phosphorus interstitial at site 1 (4 Ti, 2 Ge and 1 Si neighbours) in an amorphous Ti0.62(Si,Ge)0.38 contact layer on Si0.5Ge0.5 (sample 4) by r2SCAN (VASP, relaxed) => ΔE_seg (bulk reference) -1.07 eV, change in electron Schottky barrier height 0.032 eV, volume increase due to the dopant 6.78 Å³
a-Ti0.50Si0.50/Si interface model 10 with B_Si in plane 3 (site 2, 4 Si in the first shell) by r2SCAN (our DFT code, unrelaxed, k points: 4) => ΔE_seg (bulk reference) -0.5 eV, change in electron Schottky barrier height 0.537 eV
substitutional selenium dopant at the a-Ti0.50(Si,Ge)0.50-on-Si0.5Ge0.5 contact (wide sample 3, atomic layer 5, Si site 3, neighbouring atoms: 1 Ge and 3 Si) by HSE06+SOC => ΔE_seg (bulk reference) -0.82 eV, change in electron Schottky barrier height -0.716 eV
substitutional Al on Si site 5 (6 Ti and 3 Si neighbors) in the film of the amorphous Ti0.50Si0.50/Si contact (sample 2) by HSE06+SOC => ΔE_seg (bulk reference) -0.69 eV, change in electron Schottky barrier height -0.004 eV
phosphorus impurity occupying silicon site 7 in plane 4, surrounded by 4 Si, at an amorphous Ti0.50Si0.50 contact on silicon (wide sample 5) by HSE06 (our DFT code, unrelaxed) => ΔE_seg (bulk reference) -0.45 eV, change in electron Schottky barrier height -0.576 eV
a-Mo0.33Si0.67/Si interface model 2 with Sb_Si in plane 4 (site 1, 4 Si in the first shell) by r2SCAN (our DFT code, on VASP's structure, k points: 4, spin orbit: False) => ΔE_seg (bulk reference) -0.54 eV, change in electron Schottky barrier height -0.807 eV
Sb in a void of the film (site 2, with 4 Zr and 5 Si as neighbours) at a contact of amorphous Zr0.50Si0.50 on Si, sample 2 by r2SCAN (VASP, relaxed, k points: 4, spin orbit: False) => ΔE_seg (bulk reference) -0.44 eV, change in electron Schottky barrier height 0.003 eV, volume increase due to the dopant 11.9 Å³
substitutional As on Si site 3 (4 Ti and 2 Si neighbors) in layer 1 of the a-Ti0.50Si0.50/Si interface (sample 7) by HSE06+SOC => ΔE_seg (bulk reference) -1.29 eV, change in electron Schottky barrier height -0.038 eV
carbon dopant replacing germanium at site 3 of atomic plane 3 (coordinated by 2 Ge and 2 Si) at the interface between Si0.5Ge0.5 and amorphous Ti0.50(Si,Ge)0.50, sample 1 by HSE06+SOC => ΔE_seg (bulk reference) -0.18 eV, change in electron Schottky barrier height -0.002 eV
selenium atom replacing silicon at film site 1, with 2 titanium and 2 silicon neighbours, in wide sample 9 of an amorphous Ti0.50Si0.50 contact to silicon by r2SCAN (VASP, relaxed, k points: 3) => ΔE_seg (bulk reference) -2.04 eV, change in electron Schottky barrier height -0.092 eV, volume increase due to the dopant 2.41 Å³
Sb for Si in plane 2 (site 4, with 3 Ti and 2 Si as neighbours) at a contact of amorphous Ti0.50Si0.50 on Si, sample 11 by HSE06 (our DFT code, unrelaxed, k points: 2, spin: True, spin orbit: False) => ΔE_seg (bulk reference) -2.01 eV, change in electron Schottky barrier height -0.104 eV
indium atom replacing silicon at site 5 of layer 1, next to 4 Ti and 2 Si atoms, in wide sample 4 of an amorphous Ti0.50(Si,Ge)0.50 contact to Si0.5Ge0.5 by HSE06+SOC => ΔE_seg (bulk reference) -0.91 eV, change in electron Schottky barrier height 0.034 eV
As for Si in plane 2 (site 1, with 4 Si as neighbours) at a contact of amorphous Co0.50Si0.50 on Si, sample 2 by HSE06+SOC => ΔE_seg (bulk reference) -1.05 eV, change in electron Schottky barrier height -0.430 eV
tin atom replacing silicon at film site 22, with 8 titanium and 2 silicon neighbours, in wide sample 4 of an amorphous Ti0.50Si0.50 contact to silicon by HSE06 (VASP, unrelaxed) => ΔE_seg (bulk reference) 0.36 eV, change in electron Schottky barrier height 0.000 eV
S_Si at the a-Ti0.50(Si,Ge)0.50/Si0.5Ge0.5 contact (sample 13, plane 4, site 2, neighbours: 2 Ge, 2 Si) by HSE06+SOC => ΔE_seg (bulk reference) -1.56 eV, change in electron Schottky barrier height -0.820 eV
boron interstitial at site 3 (3 Ti, 3 Ge and 1 Si neighbours) in an amorphous Ti0.50(Si,Ge)0.50 contact layer on Si0.5Ge0.5 (sample 3) by r2SCAN (our DFT code, unrelaxed) => ΔE_seg (bulk reference) -1.26 eV, change in electron Schottky barrier height -0.03 eV
a-Ti0.50Si0.50/Si interface model 14 with Ga_Si in plane 4 (site 1, 4 Si in the first shell) by HSE06+SOC => ΔE_seg (bulk reference) -0.89 eV, change in electron Schottky barrier height 0.598 eV
a-Ni0.50Si0.50/Si interface model 3 with Sb_Si in plane 1 (site 1, 4 Si in the first shell) by HSE06+SOC => ΔE_seg (bulk reference) -1.19 eV, change in electron Schottky barrier height -0.403 eV
Ga_Ge defect with 6 Ti, 1 Ge and 1 Si neighbours in amorphous Ti0.50(Si,Ge)0.50 at its contact with the Si0.5Ge0.5 substrate (site 15, wide sample 3) by r2SCAN (VASP, relaxed, k points: 3) => ΔE_seg (bulk reference) -0.17 eV, change in electron Schottky barrier height 0.002 eV, volume increase due to the dopant -1.10 Å³
Sb for Si in plane 2 (site 3, with 1 Ti, 2 Ge and 2 Si as neighbours) at a contact of amorphous Ti0.62(Si,Ge)0.38 on Si0.5Ge0.5, sample 2 by HSE06+SOC => ΔE_seg (bulk reference) -1.64 eV, change in electron Schottky barrier height -0.015 eV
P for Si in plane 1 (site 1, with 4 Si as neighbours) at a contact of amorphous Pt0.50Si0.50 on Si, sample 1 by HSE06+SOC => ΔE_seg (bulk reference) -0.92 eV, change in electron Schottky barrier height -0.339 eV
Sn_Si at the a-Ti0.33(Si,Ge)0.67/Si0.5Ge0.5 contact (sample 2, plane 1, site 1, neighbours: 2 Ge, 2 Si) by HSE06 (VASP, unrelaxed) => ΔE_seg (bulk reference) -0.17 eV, change in electron Schottky barrier height -0.022 eV